Computed values

LDA run on filled skutterudite SrRu4Sb12, Bi dopant on a Sb site (Bi_Sb), 1 out of 24 finished: DOS within ~0.4 eV of E_F = 0.661 states/eV per atom
r²SCAN+SOC run on RuIr3 (Pm-3m), neutral B interstitial, 32-atom cell, Ru-rich (remark: doubtful: it includes the strain energy of another functional's geometry) finished: defect formation enthalpy ΔH_f = 0.89 eV
HSE06 run on Mg2ZnTe3(010) surface (Cc, no. 9), d_slab = 6.7 Å finished: electron affinity (EA) = 3.36 eV
r2SCAN run on Ti2Cr2CN3 (R-3m, no. 166), neutral C antisite on the N site (C_N) (next to 6 Ti), 32-atom supercell finished: mean outward NN displacement Δr around the defect = -0.009 Å, largest host-atom relaxation distance = 0.029 Å
AM05 run on Pd3Te2 (Cmcm, no. 63) finished: DOS within ~0.4 eV of E_F = 0.557 states/eV per atom
PBEsol run on InSbTe2, S dopant on a Te site (S_Te) (5-fold site) in a sheet, 1 out of 16 finished: DOS within ~0.4 eV of E_F = 0.297 states/eV per atom
r²SCAN+SOC run on OsO2Cl2, nanosheet finished: E_vac − E_F = 7.28 eV
HSE06 run on GaAl4AsSb4(010) surface (Imm2, no. 44), d_slab = 10.7 Å finished: calculated bandgap = 1.20 eV
PBEsol run on V5Ni(010) surface (Cmmm, no. 65), d_slab = 18.1 Å finished: specific surface energy = 3.17 J/m2
r2SCAN run on TiTaWAl (F-43m) finished: ΔH_f = -0.22 eV atom⁻¹
HSE06 run on In4Al3P4As3 (P1, no. 1), neutral P antisite on the Al site (P_Al) (next to 4 P), 28-atom supercell finished: calculated width of the largest electronic gap close to E_F = 0.571 eV, calculated electronic gap between occupied and empty levels = 0.571 eV
vdW-DF run on NiB (Cmcm) finished: DOS within ~0.4 eV of E_F = 0.321 states/eV per atom
LDA run on Ag3InTiSe4 (P-43m, no. 215), neutral Ag antisite on the Ti site (Ag_Ti), 36-atom supercell, elemental reference states (remark: doubtful: it includes the strain energy of another functional's geometry) finished: defect formation enthalpy ΔH_f = 4.77 eV
PBEsol run on Rh3Sn4(11-20) surface (R-3m, no. 166), d_slab = 10.2 Å finished: specific surface energy = 1.27 J/m2
rev-vdW-DF2 run on HfZrTi2Se8 (C2/m, no. 12), nanosheet, layer number N = 1 finished: DOS within ~0.2 eV of E_F = 0.159 states/eV per atom
WC run on K3NbSe2Te2(110) surface (Fmm2, no. 42), d_slab = 20.2 Å finished: electron affinity (EA) = 3.61 eV